Crystal & Symmetry & Case & Functional & Result \\
\hline
CsF$_3$Zn & P6$_3$/mmc & - & DFT (r2SCAN) & high-frequency dielectric constant 2.26; wavenumber of the lowest optical phonon at the Γ point 31 cm⁻¹; highest zone-centre vibrational frequency including the LO shift 437 cm⁻¹ \\
ordered CsAs$_{0.5}$P$_{0.5}$ & P2$_1$2$_1$2$_1$ & temperature: 300 & Boltzmann equation in PET-MAD, on a structure that the potential relaxed and DFT didn't & off-diagonal share of the lattice thermal conductivity at 300 K in an MLIP-based BTE calculation 21 %; relative contribution of four-phonon processes to the scattering of heat-carrying modes at 300 K, from the Boltzmann transport equation with a machine-learned potential 17 %; Λ at κ$_{cum}$/κ$_L$ = 0.5 (MLP-based phonon BTE, 300 K) 6.4 nm \\